compound	space group	method	resistivity rise at 300 K [% per K]	resistivity at 77 K [μΩ cm]	resistivity of 8nm wire along best of three axes at 300 K [μΩ cm]	current weighted mean free path at 300 K [nm]	Drude lifetime at 300 K [fs]	electronic thermal conductivity by Wiedemann Franz at 300 K [W/(m K)]
HfCo₂Si₂	I4/mmm	r2SCAN	0.39	1.7	16	11	19	60